Computed values

Q: What does detailed balance with unit sticking on rev-vdW-DF2 give for AlCl3 on the (110) surface of molybdenum (remark: this method missed its lab check on binding energies; some starts fell apart, so it may be short-lived)?
A: The log10 of the desorption rate constant in s⁻¹ at 200 °C is -9.1, the log10 of the desorption rate constant in s⁻¹ at 300 °C is -4.7 and the log10 of the desorption rate constant in s⁻¹ at 400 °C is -1.7.

Q: What does r²SCAN give for an In atom (with a share of the trapped electrons; neighbours O at 2.04, 2.19 and 2.22 Å; nearest metal Ga at 2.63 Å; 2.53 Å from the defect) at an O vacancy holding one H (charge -1; as H on metal; the missing O was bonded to 1 In and 3 Ga; nearest metals Ga at 2.0 Å, Ga at 2.2 Å, Ga at 2.5 Å, In at 2.5 Å and In at 2.9 Å) in InGaZnO4 (amorphous) (remark: a learned potential made the glass; metals trap two of the electrons, and in HSE06 such forms are almost never as stable as charge +1)?
A: The change in s-orbital occupation in the atomic sphere relative to the same atom in the defect-free structure is 0.20.

Q: What does RPBE//r2SCAN+rVV10 give for butyl(dimethylamino)dimethylsilane adsorbed on bare Ru(0001) slab (1.01 nm² cell) (remark: not checked against measurements; crowded by its periodic images)?
A: The molecular adsorption energy (negative if bound) is 0.98 eV.

Task: estimate the RPBE//r2SCAN+rVV10 result for the reaction O-H* + O-Hf(NEtMe)3* → (O)2Hf(NEtMe)2* + HNEtMe (later ligand exchange; following O-H* + Hf(NEtMe)4 → O-Hf(NEtMe)3* + HNEtMe; the grafted Hf is bonded to two O and one OH of the surface) on non-crystalline HfO2 with 6.7 surface OH per nm² (1.19 nm² cell) (remark: r2SCAN+rVV10 missed its lab check on barriers; one patch of a glass that a learned potential made).
Answer: energy barrier measured from the start of the path -0.04 eV and backward barrier from the adsorbed products 0.44 eV